Computed values

PBEsol gives a (110)-oriented intermetallic RuPt5 surface (#123) (thickness t = 5.8 Å) (remark: doubtful) a density of states within about 0.2 eV of the Fermi energy of 1.453 states/eV per atom.
GAM gives a (110) film of NbPt2 (about 10 Å thick, with Ti for the outermost Nb) a density of states within about 0.2 eV of the Fermi energy of 0.623 states/eV per atom.
PBEsol predicts that Li_B in wurtzite BP (#186) (1-in-24 replacement) has an energy of substitution of 3.5 eV.
r²SCAN gives Cd2 Hg4 Mg2 Se1 Te7 (#107) a density of states within about 0.4 eV of the Fermi energy of 0.423 states/eV per atom.
r2SCAN+D3(BJ)-ATM predicts that intermetallic V10Mo (#12) has an atomic volume of 13 Å^3/atom.
LDA gives a sheet of yttrium indium selenide YInSe3 (#156) (3-layer slab) (remark: doubtful) a work function Φ of 6.9 eV.
r²SCAN predicts that Zr_Hf (14-fold site) in hafnium nickel germanide Hf4NiGe4 (#12) (1-in-12 replacement) has a length of lattice vector a of 9.882 angstrom, a length of lattice vector b of 3.755 angstrom, a c-axis lattice parameter of 8.855 angstrom, a mean dopant-site bond length (CN = 14) of 3.065 angstrom and a relative change in volume per atom of 0.286 %.
r2SCAN+D3(BJ)-ATM predicts that neutral V_Rh in intermetallic Rh3Cu5 (#166) (rhodium-rich, 32 atoms/cell) has an E_f of 1.3 eV.
HSE06 predicts that the (010) surface of iron cobalt boride FeCo2B (#62) (thickness t = 6.5 Å) has a net magnetic moment μ of 1.5 μB/atom.
HSE06 predicts that La substituting for Y in YSc2Pd4In (R-3m) (1 in 4) has a density of states within about 0.4 eV of the Fermi energy of 0.465 states/eV per atom.
HSE06 predicts that neutral V_Ga in palladium gallium fluoride PdGaF6 (#2) (vs. pure elements, 32 atoms/cell) (remark: doubtful: it includes the strain energy of another functional's geometry) has an E_f of 7.6 eV.
PBEsol predicts that the (010) surface of mercury zinc selenide HgZn2Se3 (#9) (thickness t = 18.5 Å) has an electron affinity χ of 4.7 eV.
PET-OMAD-S (machine-learned potential) gives neutral V_Si (site 2 of 4) in C3 Ge7 Si4 (#160) (vs. pure elements, 42 atoms/cell) an E_f of 0.3 eV.
PBEsol gives Al3 As2 Sb1 (#63) a bulk modulus of 79 GPa.
PBEsol predicts that neutral C_i in intermetallic V15Ru (#221) (32-site supercell) has a density of states within about 0.4 eV of the Fermi energy of 1.245 states/eV per atom.
OFR2 predicts that a neutral Pt vacancy (site 3 of 3) in La2Pt4AlGe3 (P-4m2) (30-atom cell) has a density of states within about 0.4 eV of the Fermi energy of 0.567 states/eV per atom.